Simulation summary

Within LAK, a neutral Sn vacancy defect (next to 1 S and 5 Se) in a sheet of Sn3S2Se4 (27-atom cell) (remark: doubtful) is found to have an electron affinity χ of 4.76 eV.